{"compound": "FePt5", "space_group": "C2/m", "system": "Ni substituting for Pt (site 2 of 3), 1 in 40", "method": "DFT (PBEsol)", "remark": "doubtful", "density of states within about 0.4 eV of the Fermi energy [states/eV per atom]": 1.038, "spin polarization near the Fermi level [%]": -1.00, "net spin magnetisation per cell [Bohr magnetons]": 0.599, "highest spin magnetic moment among all atomic sites [Bohr magnetons]": 3.174}
{"compound": "HfSSe3Sn", "space_group": "P2/m, monoclinic", "system": "substitutional antimony impurity at the tin site (SbSn) (next to 2 S and 4 Se), 1/4 substitution", "method": "rev-vdW-DF2", "density of states within about 0.4 eV of the Fermi energy [states/eV per atom]": 0.301}
{"compound": "Al8Co4Sc", "space_group": "I4/mmm, tetragonal", "system": "neutral scandium-on-cobalt antisite defect (ScCo), 26-atom supercell", "method": "TM", "density of states within about 0.4 eV of the Fermi energy [states/eV per atom]": 0.547}
{"compound": "Cu7Ni2", "space_group": "P-62m, hexagonal", "system": "substitutional palladium impurity at the copper site (PdCu) (13-fold site), with 7.14% palladium", "method": "HSE06 hybrid DFT", "density of states within about 0.4 eV of the Fermi energy [states/eV per atom]": 0.334}
{"compound": "Fe2MoMn", "space_group": "Immm", "method": "GAM", "remark": "doubtful", "density of states within about 0.4 eV of the Fermi energy [states/eV per atom]": 0.926, "spin polarization near the Fermi level [%]": 11.71, "highest spin magnetic moment among all atomic sites [Bohr magnetons]": 2.905}
{"compound": "AuCa2Sr", "space_group": "P4mm, tetragonal", "system": "neutral gold-on-calcium antisite defect (AuCa) (next to 4 Au, 8 Ca and 1 Sr), 32-atom supercell", "method": "r2SCAN meta-GGA", "density of states within about 0.4 eV of the Fermi energy [states/eV per atom]": 0.814}
{"compound": "AlSi2Sr", "space_group": "P-3m1, trigonal", "system": "substitutional tin impurity at the aluminum site (SnAl), with 12.5% tin", "method": "DFT (PBEsol)", "density of states within about 0.4 eV of the Fermi energy [states/eV per atom]": 0.245}
{"compound": "Al2Ga2Pd3Sr2Zn", "space_group": "I2_12_12_1, orthorhombic", "method": "DFT-LDA", "density of states within about 0.4 eV of the Fermi energy [states/eV per atom]": 0.535}